the aqueous cleavage of the Ge-H bond of GeH(GeH3)2-H (a cluster model of germanium) by OH⁻ with N(CH3)4⁺ (with 3 extra waters treated explicitly, 1 mol L⁻¹ preassembled etchant, direct pathway involving no adduct) was studied in PBE0-D3(BJ)/SMD//B3LYP-D4 (remark: this method missed its lab check), where its Gibbs energy of the reactant complex relative to the separated reactants (25 °C) equals 19.8 kJ/mol, its Gibbs energy of the intermediate relative to the separated reactants (with the bond broken and a new group on the center, 25 °C) equals 105.8 kJ/mol and its Gibbs energy of the product complex relative to the separated reactants (25 °C) equals 17.1 kJ/mol.
Within HSE06-D3//r2SCAN+rVV10, WOCl4 on a clean silicon (100) surface, p(2×2) reconstruction with asymmetric (buckled) dimers (molecularly adsorbed at 0.85 per nm²) (remark: the same calculation in r2SCAN+rVV10 missed its lab check; not fully relaxed; at best metastable, as a reacted form is lower in r2SCAN+rVV10) is found to have an adsorption energy (negative if bound) of -3.14 eV.